Computed values

Compound	Space group	Method	Result
hexagonal Ni3GaB	P63/mmc	DFT-r2SCAN	ΔEf -0.26 eV atom⁻¹
orthorhombic La5RhAu2	Pbam	DFT-r2SCAN	second-order elastic constant C11 54.4 GPa; second-order elastic constant C12 39.1 GPa; second-order elastic constant C13 38.5 GPa; second-order elastic constant C22 73.4 GPa; second-order elastic constant C23 42.6 GPa; second-order elastic constant C33 67.7 GPa